Calculated properties

W(110), with half a layer of O in threefold hollows (2×1), surface W atom (bonded to H, O and 10 W; 1.2 Å below the adsorbate-free surface's top heavy atom) beside reacted EtSH (split into C2H5S (on W) and H (on W)), coverage 0.88 per nm² | PBEsol ΔSCF on r2SCAN+rVV10 geometries (remark: its lab check passed, but had no case like this; other products may be lower) | E_B(W 4f7/2) (E_F = 0, calibrated to one experimental line) 31.52 eV | W 4f7/2 BE shift from the substrate signal 0.13 eV